DFT results

formula & symmetry & system & method & vacuum work function [eV] \\
\hline
La2PdNiCu & P21/m & (110) face, 14.1 Å thick layer & GGA-PBEsol & 2.9 \\
Mg2Ge & P-62m & (10-10) face, 12.3 Å thick layer & r²SCAN & 3.6 \\